Ba$_2$Nb$_7$O$_8$Se$_2$ (space group No. 139) by r2SCAN meta-GGA -> formation energy -2.35 eV/atom
Pb$_3$SnTe$_4$ (space group No. 25), (111) slab by r²SCAN+rVV10 -> surface energy 0.37 J/m2
CaPbS2 (space group P4/mmm), neutral S vacancy by r²SCAN+rVV10 -> change of the net moment by a vacancy 0.00 μB
YRu$_2$P$_2$ (space group No. 139) by r2SCAN meta-GGA -> shear modulus 107 GPa, Young's modulus 267 GPa
La$_2$Ni$_2$Se (space group No. 194) by r2SCAN meta-GGA -> volume 23.2 Å³/atom
Sr$_8$Al$_{12}$SnO$_{24}$ (space group No. 221) by r2SCAN meta-GGA -> shear modulus 44 GPa, Young's modulus 113 GPa
IrTaO$_4$ (space group No. 15) by HSE06 hybrid DFT -> volume 11.3 Å³/atom
Ni$_2$GeAs$_2$TeO$_{12}$ (space group No. 149) by HSE06 hybrid DFT -> largest atomic moment 1.79 μB, magnetisation 0.00 T, lead of parallel spins over the best other order -3 meV per magnetic atom